Calculated properties

| formula | space group | case | theory | remark | substitution energy [eV] |
|---|---|---|---|---|---|
| Ti2HfBa3O9 | P-3m1 | Ga replacing Ti (Ga_Ti), substituted fraction x = 1/6 | PET-OMat-S+D3(BJ) (machine-learned potential) | - | 4.9 |
| Al8Mo3 | C2/m | Si replacing Al (Si_Al) (site 2 of 4), substituted fraction x = 1/24 | SevenNet-0 (machine-learned potential) | - | -0.2 |
| ZnNaK2F6 | I4/m | Cd replacing Zn (Cd_Zn), substituted fraction x = 1/4 | PET-OMat-S (machine-learned potential) | - | 1.0 |
| MoBi6O12 | R-3 | Ge replacing Bi (Ge_Bi), substituted fraction x = 1/18 | hybrid DFT (HSE06) | - | -0.8 |
| bridgmanite (MgSiO3) | Pnma | Te replacing Mg (Te_Mg), substituted fraction x = 1/8 | hybrid DFT (HSE06) | - | 10.9 |
| Ni4Ti3As4 | I-42m | P replacing As (P_As) (site 2 of 2), substituted fraction x = 1/12 | hybrid DFT (HSE06) | doubtful: it includes the strain energy of another functional's geometry | -0.3 |
| Nb3ZrC2N2 | P4/mmm | Pb replacing Zr (Pb_Zr), substituted fraction x = 1/4 | DFT-PBEsol | - | 7.9 |
| MoSc2CaO6 | R3 | N replacing O (N_O) (4-fold site), substituted fraction x = 1/24 | DFT-PBEsol | - | 3.0 |